When AgPd₅InSb in I4mm, tetragonal is calculated with MS-PBEl, the volume is 16.5 Å3/atom.